[MACE-MPA-0 (machine-learned potential)] Fe3Ni (R-3m): compression modulus = 186 GPa
[PBEsol+D3(BJ)] In3AsSb2 (P-3m1), ordered P-3m1 structure with 17% unlike-atom pairs (remark: doubtful: it includes the strain energy of another functional's geometry): E_rel (reference: P-3m1 ordering, 33% unlike pairs) = 0.489 meV atom⁻¹
[r2SCAN+D3(BJ)] C14H30Cl2N4O8 (P1), at 1 GPa (remark: doubtful: the cell isn't fully relaxed; without LO-TO splitting): ω_max(Γ) = 3484 cm-1
[DFT (PBEsol)] CsBiF4 (C2): heat of formation = -2.55 eV atom⁻¹